DFT results

optPBE-vdW run on tetragonal Co₂CaSiGe in I4mm finished: DOS within ~0.2 eV of E_F = 0.453 states/eV per atom
PBEsol run on cubic RhIr₇ in Fm-3m finished: DOS within ~0.2 eV of E_F = 0.952 states/eV per atom, Hill-averaged shear modulus G_H = 237.0 GPa, E_VRH = 587.9 GPa, elastic constant C11 = 630.2 GPa, elastic constant C12 = 250.5 GPa, elastic constant C44 = 274.9 GPa
LDA run on tetragonal AgNb₂ in I4/mcm (remark: doubtful: the average over energy may be far from the value at the Fermi level itself, and can even change the other way) finished: DOS within ~0.2 eV of E_F = 1.184 states/eV per atom
r2SCAN+rVV10 run on orthorhombic Au₅Cr in Cmmm, in the WAu₅ lattice finished: DOS within ~0.2 eV of E_F = 0.315 states/eV per atom, DOS spin polarization near E_F = 2.85 %, largest on-site spin moment = 3.902 μB
PBEsol run on trigonal Au₂Se in P-3m1 finished: DOS within ~0.2 eV of E_F = 0.528 states/eV per atom, mean magnitude of the group velocity on the Fermi surface = 9.004 10⁵ m/s
HISS run on hexagonal ZnRu₃ in P-6m2, (10-10)-plane biaxial strain: +2%, cell clamped out of plane finished: DOS within ~0.2 eV of E_F = 0.395 states/eV per atom, mean magnitude of the group velocity on the Fermi surface = 7.097 10⁵ m/s, ΔE vs. the undeformed cell = 20.92 meV per atom, mean in-plane normal stress in the tension-positive convention = 11.91 GPa
r²SCAN run on Mo5RuPtAl in Pmm2 finished: DOS within ~0.2 eV of E_F = 0.589 states/eV per atom
r2SCAN+SOC run on hexagonal MoYC₂ in P6₃/mmc, in the ScMoC₂ lattice finished: DOS within ~0.2 eV of E_F = 0.400 states/eV per atom
HSE06 run on tetragonal Y₂BaO₂ in I4/mmm finished: DOS within ~0.2 eV of E_F = 0.395 states/eV per atom, Hill-averaged shear modulus G_H = 19.02 GPa, E_VRH = 48.39 GPa, elastic constant C11 = 83.70 GPa, elastic constant C12 = 14.86 GPa, elastic constant C13 = 16.77 GPa
TM run on trigonal V₂NbTa₂N₅ in P3m1 finished: DOS within ~0.2 eV of E_F = 0.072 states/eV per atom
HSE06+D3(BJ) run on hexagonal TiSTe in P-6m2, at a pressure of 4.5 GPa finished: DOS within ~0.2 eV of E_F = 0.483 states/eV per atom, DOS spin polarization near E_F = 20.64 %, largest on-site spin moment = 0.098 μB
r²SCAN run on rhombohedral GaNiAuBa in R3m finished: DOS within ~0.2 eV of E_F = 0.756 states/eV per atom, mean magnitude of the group velocity on the Fermi surface = 3.806 10⁵ m/s, free-carrier plasma energy averaged over all directions = 4.043 eV, in-plane Drude plasma frequency = 4.667 eV, intraband plasma energy for polarisation parallel to the c axis = 2.341 eV, product of resistivity and electron mean free path, averaged over directions = 14.17 10⁻¹⁶ Ω m²
HSE12s+SOC run on CaLaCd2 in Fm-3m finished: DOS within ~0.2 eV of E_F = 0.584 states/eV per atom, mean magnitude of the group velocity on the Fermi surface = 5.576 10⁵ m/s
HSE06 run on rhombohedral Nb₃ZrC₃ in R3m, at a pressure of 3 GPa (remark: doubtful: the average over energy may be far from the value at the Fermi level itself, and can even change the other way) finished: DOS within ~0.2 eV of E_F = 0.570 states/eV per atom
LDA (VWN) run on orthorhombic TaSi in Pnma finished: DOS within ~0.2 eV of E_F = 0.537 states/eV per atom
vdW-DF3-opt2 run on Si5CGe4 in I-4m2, +3.6% shear strain between [110] and [001] finished: DOS within ~0.2 eV of E_F = 0.052 states/eV per atom